Computed values

We ran r2SCAN on Ba8Ag2As2Se3S (P-4m2) and found that its mass density is 4.81 g/cm3, its E$_{hull}$ (compound itself excluded from the hull) is 107 meV atom⁻¹ and its cohesive energy E$_{c}$ is 3.96 eV/atom.